Calculated properties

Crystal & Case & Theory & Remark & Result \\
\hline
reaction [TaO(OH)3(H2O)2] + C9H7NO ⇌ [Ta(C9H6NO)(OH)4] + 2 H2O in aqueous solution & ligand, in any protonation state: 8-hydroxyquinolinate & PBE0-D3(BJ)/SMD//B3LYP-D4 with 12 explicit outer waters & not checked against measurements, and ωB97M-V/SMD's mean absolute error on binding constants is 2.5 log units & log Keq at 25 °C 9.8 \\
formation of [Sb(H3SiO4)2(OH)(H2O)] from [Sb(H3SiO4)(OH)2] and H4SiO4 in aqueous solution & ligand, in any protonation state: silicate & PBE0-D3(BJ)/SMD//B3LYP-D4 with 12 explicit outer waters & not checked against measurements, and ωB97M-V/SMD's mean absolute error on binding constants is 2.5 log units & log Keq at 25 °C -0.9 \\
the aqueous equilibrium [Zr(OH)4(H2O)2] + C4H7NO4 ⇌ [Zr(C4H5NO4)(OH)2(H2O)2] + 2 H2O & ligand, in any protonation state: L-aspartate & LC-ωPBE-D3(BJ)/SMD//B3LYP-D4 with no outer waters & not checked against measurements, and ωB97M-V/SMD's mean absolute error on binding constants is 9.3 log units & log Keq at 25 °C 9.1 \\
displacement of 2 H2O from [Zr(C2H3O2)(OH)(H2O)5]²⁺(aq) by C2H4O2(aq) to form [Zr(C2H3O2)2(H2O)4]²⁺(aq) & ligand, in any protonation state: acetate & DLPNO-CCSD(T)/CBS//B3LYP-D4 plus ωB97M-V/SMD solvation with no outer waters & not checked against measurements, and ωB97M-V/SMD's mean absolute error on binding constants is 9.3 log units & log Keq at 25 °C 2.8 \\
aqueous complexation reaction [Hf(OH)6]²⁻ + C4H6O5 = [Hf(C4H3O5)(OH)3]²⁻ + 3 H2O & ligand, in any protonation state: L-malate & PBE0-D3(BJ)/SMD//B3LYP-D4 with 12 explicit outer waters & not checked against measurements, and ωB97M-V/SMD's mean absolute error on binding constants is 2.5 log units; a structure keeps a stray imaginary mode & log Keq at 25 °C 15.4 \\
[Hf(OH)6]²⁻ + C6H5NO2 ⇌ [Hf(C6H4NO2)(OH)5]²⁻ + H2O in water & ligand, in any protonation state: picolinate & ωB97M-V/SMD//B3LYP-D4 with no outer waters & not checked against measurements, and ωB97M-V/SMD's mean absolute error on binding constants is 9.3 log units & log Keq at 25 °C 6.4; standard Gibbs energy of reaction (ΔrG°) at 25 °C -36.8 kJ/mol \\
displacement of 2 H2O from [Zr(C2H5NO2)(OH)2(H2O)4]²⁺(aq) by C2H5NO2(aq) to form [Zr(C2H4NO2)(C2H5NO2)(OH)(H2O)3]²⁺(aq) & ligand, in any protonation state: glycinate & ωB97M-V/SMD//B3LYP-D4 with 12 explicit outer waters & not checked against measurements, and ωB97M-V/SMD's mean absolute error on binding constants is 2.5 log units & log Keq at 25 °C 4.4; standard Gibbs energy of reaction (ΔrG°) at 25 °C -25.0 kJ/mol \\
conversion of [CrO2(OH)2] to [CrO2(C2O4)(H2O)] in water with uptake of C2H2O4 and release of H2O & ligand, in any protonation state: oxalate & LC-ωPBE-D3(BJ)/SMD//B3LYP-D4 with no outer waters & not checked against measurements, and ωB97M-V/SMD's mean absolute error on binding constants is 9.3 log units & log Keq at 25 °C -4.4 \\
conversion of [MoO(OH)3(H2O)] to [MoO(C5H7O2)(OH)2(H2O)] in water with uptake of C5H8O2 and release of H2O & ligand, in any protonation state: acetylacetonate & ωB97M-V/SMD//B3LYP-D4 with 12 explicit outer waters & not checked against measurements, and ωB97M-V/SMD's mean absolute error on binding constants is 2.5 log units & log Keq at 25 °C 4.1; standard Gibbs energy of reaction (ΔrG°) at 25 °C -23.2 kJ/mol \\
conversion of [Sb(C2H4NO2)(OH)2(H2O)] to [Sb(C2H4NO2)2(OH)(H2O)] in water with uptake of C2H5NO2 and release of H2O & ligand, in any protonation state: glycinate & PBE0-D3(BJ)/SMD//B3LYP-D4 with no outer waters & not checked against measurements, and ωB97M-V/SMD's mean absolute error on binding constants is 9.3 log units & log Keq at 25 °C -0.6 \\
aqueous equilibrium [MoO3(OH)]⁻ + C6H6O3 ⇌ [MoO3(C6H5O3)(H2O)]⁻ & ligand, in any protonation state: maltolate & DLPNO-CCSD(T)/CBS//B3LYP-D4 plus ωB97M-V/SMD solvation with no outer waters & not checked against measurements, and ωB97M-V/SMD's mean absolute error on binding constants is 9.3 log units & log Keq at 25 °C 0.7 \\
[Ge(OH)6]²⁻ + C9H7NO ⇌ [Ge(C9H6NO)(OH)5]²⁻ + H2O in water & ligand, in any protonation state: 8-hydroxyquinolinate & ωB97M-V/SMD//B3LYP-D4 with 12 explicit outer waters & not checked against measurements, and ωB97M-V/SMD's mean absolute error on binding constants is 2.5 log units & log Keq at 25 °C 2.9; standard Gibbs energy of reaction (ΔrG°) at 25 °C -16.7 kJ/mol \\
the aqueous equilibrium [Hf(OH)2(H2O)6]²⁺ + C3H6O3 ⇌ [Hf(C3H4O3)(H2O)6]²⁺ + 2 H2O & ligand, in any protonation state: L-lactate & PBE0-D3(BJ)/SMD//B3LYP-D4 with no outer waters & not checked against measurements, and ωB97M-V/SMD's mean absolute error on binding constants is 9.3 log units & log Keq at 25 °C 6.7 \\
displacement of 2 H2O from [TiO(H2O)5]²⁺(aq) by C3H6O3(aq) to form [Ti(C3H5O3)(OH)(H2O)3]²⁺(aq) & ligand, in any protonation state: L-lactate & r2SCAN-D4/SMD//B3LYP-D4 with no outer waters & not checked against measurements, and ωB97M-V/SMD's mean absolute error on binding constants is 9.3 log units & log Keq at 25 °C 2.0 \\
aqueous-phase conversion of [AsO2(H3SiO4)(OH)]⁻ to [AsO2(H3SiO4)2]⁻ by H4SiO4 with release of H2O & ligand, in any protonation state: silicate & ωB97M-V/SMD//B3LYP-D4 with 12 explicit outer waters plus a DLPNO-CCSD(T) correction found without them & not checked against measurements, and ωB97M-V/SMD's mean absolute error on binding constants is 2.5 log units & log Keq at 25 °C -3.4 \\
conversion of [MoO(OH)3(H2O)] to [MoO(C3H2O4)(OH)(H2O)2] in water with uptake of C3H4O4 and release of H2O & ligand, in any protonation state: malonate & ωB97M-V/C-PCM//B3LYP-D4 with no outer waters & not checked against measurements, and ωB97M-V/SMD's mean absolute error on binding constants is 9.3 log units & log Keq at 25 °C 4.5 \\
reaction [Mo(OH)4(H2O)2] + C2H2O4 ⇌ [Mo(C2O4)(OH)2(H2O)2] + 2 H2O in aqueous solution & ligand, in any protonation state: oxalate & ωB97M-V/C-PCM//B3LYP-D4 with no outer waters & not checked against measurements, and ωB97M-V/SMD's mean absolute error on binding constants is 9.3 log units & log Keq at 25 °C 12.7 \\
the aqueous equilibrium [As(H3SiO4)(OH)2] + H4SiO4 ⇌ [As(H3SiO4)2(OH)] + H2O & ligand, in any protonation state: silicate & ωB97M-V/SMD//B3LYP-D4 with no outer waters & not checked against measurements, and ωB97M-V/SMD's mean absolute error on binding constants is 9.3 log units & log Keq at 25 °C -1.1; standard Gibbs energy of reaction (ΔrG°) at 25 °C 6.1 kJ/mol \\
conversion of [Pt(OH)4(H2O)2] to [Pt(NH3)(OH)4(H2O)] in water with uptake of NH3 and release of H2O & - & LC-ωPBE-D3(BJ)/SMD//B3LYP-D4 with no outer waters & not checked against measurements, and ωB97M-V/SMD's mean absolute error on binding constants is 9.3 log units & log Keq at 25 °C 14.2 \\
reaction [Pt(OH)4(H2O)2] + C2H8N2 ⇌ [Pt(C2H8N2)(OH)4] + 2 H2O in aqueous solution & ligand, in any protonation state: ethylenediamine & ωB97M-V/SMD//B3LYP-D4 with 12 explicit outer waters plus a DLPNO-CCSD(T) correction found without them & not checked against measurements, and ωB97M-V/SMD's mean absolute error on binding constants is 2.5 log units; a structure keeps a stray imaginary mode & log Keq at 25 °C 29.5 \\
reaction [TaO(OH)3(H2O)2] + C6H6O3 ⇌ [Ta(C6H5O3)(OH)4] + 2 H2O in aqueous solution & ligand, in any protonation state: maltolate & ωB97M-V/C-PCM//B3LYP-D4 with no outer waters & not checked against measurements, and ωB97M-V/SMD's mean absolute error on binding constants is 9.3 log units & log Keq at 25 °C 12.0 \\
conversion of [TeO(OH)2(H2O)2] to [Te(HO2)(OH)3(H2O)] in water with uptake of H2O2 and release of H2O & ligand, in any protonation state: peroxide & PBE0-D3(BJ)/SMD//B3LYP-D4 with 12 explicit outer waters & not checked against measurements, and ωB97M-V/SMD's mean absolute error on binding constants is 2.5 log units & log Keq at 25 °C -1.0 \\
conversion of [Pt(OH)4(H2O)2] to [Pt(C3H4N2)(OH)4(H2O)] in water with uptake of C3H4N2 and release of H2O & ligand, in any protonation state: pyrazole & r2SCAN-D4/SMD//B3LYP-D4 with no outer waters & not checked against measurements, and ωB97M-V/SMD's mean absolute error on binding constants is 9.3 log units & log Keq at 25 °C 9.9 \\
[Hf(OH)6]²⁻ + C6H6O3 ⇌ [Hf(C6H5O3)(OH)5]²⁻ + H2O in water & ligand, in any protonation state: maltolate & ωB97M-V/SMD//B3LYP-D4 with 12 explicit outer waters & not checked against measurements, and ωB97M-V/SMD's mean absolute error on binding constants is 2.5 log units; a structure keeps a stray imaginary mode & log Keq at 25 °C 4.8; standard Gibbs energy of reaction (ΔrG°) at 25 °C -27.5 kJ/mol \\